First-principles data

V10Mo(100) surface (space group C2/m, no. 12), t_film = 15.9 Å by LDA → electronic density of states near the Fermi level (within about 0.2 eV) 1.407 states/eV per atom
Fe2Pd6Au(001) surface (space group Fmmm, no. 69), t_film = 11.7 Å by HSE (remark: doubtful: the cells may be in different spin or electronic states, so their differences needn't come from the stated change) → electronic density of states near the Fermi level (within about 0.2 eV) 0.247 states/eV per atom, spin polarization near EF -19.31 %, maximum local spin moment 3.889 μ_B
Ag4Cu5, (001)-oriented film, approximately 12 Å thick, {531} in cubic notation, with platinum replacing the outermost silver by r²SCAN → electronic density of states near the Fermi level (within about 0.2 eV) 0.309 states/eV per atom
ScNiAl4(110) surface (space group P2_1/m, no. 11), t_film = 7.6 Å by GGA-PBEsol → electronic density of states near the Fermi level (within about 0.2 eV) 0.586 states/eV per atom
HoFe2B2 (space group I4/mmm) by mBEEF → electronic density of states near the Fermi level (within about 0.2 eV) 1.167 states/eV per atom, spin polarization near EF -78.10 %, maximum local spin moment 3.763 μ_B
Fe6Co (space group I4/mmm, no. 139) by r²SCAN → electronic density of states near the Fermi level (within about 0.2 eV) 0.558 states/eV per atom, spin polarization near EF -56.10 %, maximum local spin moment 2.901 μ_B
rock-salt indium(III) arsenide(001) surface, t_film = 11.3 Å by rMGGAC (remark: doubtful: the run may have ended in a false, metastable or unconverged electronic or spin state) → electronic density of states near the Fermi level (within about 0.2 eV) 0.471 states/eV per atom
WRh3Al2(101) surface (space group P4/mmm, no. 123), t_film = 11.0 Å by HSE → electronic density of states near the Fermi level (within about 0.2 eV) 0.264 states/eV per atom
MgLaCu2(10-10) surface (space group P6_3/mmc, no. 194), t_film = 4.0 Å by GGA-PBEsol (remark: doubtful) → electronic density of states near the Fermi level (within about 0.2 eV) 1.028 states/eV per atom
NiAu4 (space group I4/m, no. 87) by TASK → electronic density of states near the Fermi level (within about 0.2 eV) 0.436 states/eV per atom
EuPtGe3(100) surface (space group I4mm, no. 107), t_film = 6.7 Å by GGA-PBEsol (remark: doubtful) → electronic density of states near the Fermi level (within about 0.2 eV) 1.114 states/eV per atom
Sc2Ge (space group P4/nmm) by GGA-PBEsol → electronic density of states near the Fermi level (within about 0.2 eV) 0.804 states/eV per atom
CaMg2Cu2, (010)-oriented film, thickness t ≈ 9 Å (ordered-cell indices) by HSE (remark: doubtful) → electronic density of states near the Fermi level (within about 0.2 eV) 0.447 states/eV per atom
silicon monotelluride (space group P-3m1, no. 164), 2D slab, 2 ML by rVV10 → electronic density of states near the Fermi level (within about 0.2 eV) 0.172 states/eV per atom
Nb5Ir4Pd (space group P4/mmm), (110) surface, 6.0 Å film by GGA-PBEsol → electronic density of states near the Fermi level (within about 0.2 eV) 1.007 states/eV per atom
PtCu2(11-20) surface (space group P-3m1, no. 164), t_film = 6.7 Å by GGA-PBEsol → electronic density of states near the Fermi level (within about 0.2 eV) 0.552 states/eV per atom
RuPtO4 (space group P21/c), (010) surface, 6.7 Å film by GGA-PBEsol → electronic density of states near the Fermi level (within about 0.2 eV) 0.825 states/eV per atom
ZrGaSe (space group P4/nmm, no. 129) by v2-sregTM → electronic density of states near the Fermi level (within about 0.2 eV) 0.496 states/eV per atom
Pd2Te(001) surface (space group I4/mmm, no. 139), t_film = 16.5 Å by rev-vdW-DF2 → electronic density of states near the Fermi level (within about 0.2 eV) 0.564 states/eV per atom
MgRh3In2(010) surface (space group Cmmm, no. 65), t_film = 6.7 Å by GGA-PBEsol → electronic density of states near the Fermi level (within about 0.2 eV) 0.611 states/eV per atom
YZrBi(100) surface (space group P4/nmm, no. 129), t_film = 8.6 Å by N12 → electronic density of states near the Fermi level (within about 0.2 eV) 1.206 states/eV per atom
Nb3Si2(100) surface (space group P4/mbm, no. 127), t_film = 10.1 Å by r2SCAN+SOC → electronic density of states near the Fermi level (within about 0.2 eV) 0.639 states/eV per atom
Ca3Pt2Au (space group Cmmm), (100) surface, 4.9 Å film by AM05 → electronic density of states near the Fermi level (within about 0.2 eV) 0.218 states/eV per atom
Sc4PdNi3(10-10) surface (space group R-3m, no. 166), t_film = 6.5 Å by HSEsol → electronic density of states near the Fermi level (within about 0.2 eV) 0.574 states/eV per atom
ZrPdSi (space group P-62m, no. 189) by MS1 → electronic density of states near the Fermi level (within about 0.2 eV) 0.408 states/eV per atom
Sr3YZn4 (space group P4/mmm) by HISS → electronic density of states near the Fermi level (within about 0.2 eV) 0.592 states/eV per atom
YbZnPb(10-10) surface (space group P6_3mc, no. 186), t_film = 16.3 Å by HSE → electronic density of states near the Fermi level (within about 0.2 eV) 0.341 states/eV per atom
CaAg3Ga3(010) surface (space group P2_1/m, no. 11), t_film = 10.9 Å by r²SCAN → electronic density of states near the Fermi level (within about 0.2 eV) 0.399 states/eV per atom
Ta8Nb3(110) surface (space group C2/m, no. 12), t_film = 8.9 Å by r²SCAN → electronic density of states near the Fermi level (within about 0.2 eV) 1.118 states/eV per atom
CaScTaIr2, (100)-oriented film, approximately 9 Å thick, with Cu on the outermost Ir sites by r²SCAN → electronic density of states near the Fermi level (within about 0.2 eV) 0.693 states/eV per atom, spin polarization near EF 10.97 %, maximum local spin moment 0.595 μ_B
Ba2LuWO6(110) surface (space group Fm-3m, no. 225), t_film = 5.9 Å by HSE → electronic density of states near the Fermi level (within about 0.2 eV) 0.249 states/eV per atom
HfPd2Cu(110) surface (space group P4/mmm, no. 123), t_film = 9.4 Å by GGA-PBEsol (remark: doubtful) → electronic density of states near the Fermi level (within about 0.2 eV) 0.401 states/eV per atom